Simulation summary

| formula | space group | system | theory | result |
|---|---|---|---|---|
| BaN3Cl(010) | P21/m | 8.9 Å thin film | PBEsol+D3 | EA 1.4 eV |
| Cu3MoTi4 | P4/mmm | neutral Cu-site vacancy (V(Cu)) (next to 6 Cu and 8 Ti), 32-atom supercell, elemental reference states | PBEsol | formation energy 1.4 eV |